First-principles data

We ran r²SCAN+rVV10 on the CuAcO2(01-12) surface [R-3m, No. 166] and found that its surface energy σ is 0.71 J m⁻².
When the AcIn3(211) surface [Pm-3m, No. 221] (another cut of the same face) is calculated with r²SCAN+rVV10, the surface energy σ is 0.87 J m⁻².
We ran r2SCAN on the RuB2S3(10-10) surface [P6322, No. 182] and found that its surface energy σ is 0.59 J m⁻².
When the Ba2ZnPN(110) surface [C2/m, No. 12] is calculated with r²SCAN+rVV10, the surface energy σ is 0.50 J m⁻².
We ran r²SCAN+rVV10 on the (001) surface of Pb4CdO4I2 [C2/m] and found that its surface energy σ is 0.25 J m⁻².
We ran PBE on the CsPt2(11-21) surface [P6/mmm, No. 191] (another cut of the same face) and found that its surface energy σ is 0.64 J m⁻².
When the scheelite-type samarium vanadate(001) surface is calculated with r2SCAN, the surface energy σ is 0.85 J m⁻².
When the hexagonal chromium disilicide(11-20) surface (spin-paired calculation) is calculated with r2SCAN (remark: may be polar), the surface energy σ is 2.29 J m⁻².
When the (331) surface of TiAuSn [F-43m] is calculated with r²SCAN+rVV10, the surface energy σ is 1.11 J m⁻².
When the PtIn3(100) surface [Cmce, No. 64] is calculated with PBE, the surface energy σ is 0.45 J m⁻².
We ran PBE on the (111) surface of CaAc3 [Pm-3m] and found that its surface energy σ is 0.61 J m⁻².
We ran r2SCAN on the BaNiSn2(110) surface [Cmcm, No. 63] (spin-paired calculation) and found that its surface energy σ is 0.64 J m⁻².
When the Li2PtSn(110) surface [F-43m, No. 216] is calculated with r2SCAN, the surface energy σ is 0.89 J m⁻².
We ran r²SCAN+rVV10 on the RhAsO4(101) surface [I41md, No. 109] (remark: may be polar) and found that its surface energy σ is 1.64 J m⁻².
We ran r²SCAN+rVV10 on the (0001) surface of Sc2MgPo2Te2 [R-3m] and found that its surface energy σ is 0.14 J m⁻².
We ran r2SCAN on the (111) surface of PaOs3B [Pm-3m] and found that its surface energy σ is 2.54 J m⁻².